WGeSi(1 0 0) surface [I4mm, tetragonal], 6.6 Å film by PBE -> specific surface energy 2.26 J/m²
BaCaZr2O6 [I-42m, tetragonal] by rSCAN (remark: doubtful: it includes the strain energy of another functional's geometry) -> E_mix (ref. BaZrO3 and CaZrO3, both I4/mcm) 14.95 meV/atom
GaAlSb2(11-20) surface [R3m, rhombohedral], 4.4 Å film by PBE0@PBE -> calculated smallest direct gap 2.591 eV
Bi2Se3 (bismuth selenide) [Pnma, orthorhombic], (0 0 1) facet, 11.4 Å film by PBE -> calculated smallest direct gap 1.400 eV [expt.: bulk Bi2Se3 (rhombohedral, R-3m): band gap = 0.3 eV (single crystal)]